DFT results

formula	space group	system	method	remark	result	experiment
tetragonal GeZrTi2O8	P-4m2, No. 115	-	PBEsol	-	mean atomic volume 10.1 A^3/atom	-
cubic perovskite lanthanum ferrite	-	-	r2SCAN	doubtful	total magnetic moment per atom 0.85 μ_B/atom	LaFeO3 (orthorhombic perovskite, Pnma): saturation moment per atom 0.0088 μB (single crystal, in a saturating field, weak ferromagnetic moment of canted antiferromagnet)
trigonal ordered CuS0.5Se0.5	P3m1, No. 156	-	PBEsol	-	cell length a 3.807 angstrom; c 16.84 angstrom; mass density 5.615 g/cm³; mean NN distance 2.270 angstrom; shortest S–X distance (X in the first shell) 2.115 angstrom; maximum distance from S to its first-shell neighbors 2.296 angstrom	-
monoclinic ordered Ge0.5Si2.5N4	Pm, No. 6	biaxial ε∥ = -1.2%, (100) plane	GFN1-xTB (tight binding)	-	mean atomic volume 11.4 A^3/atom	-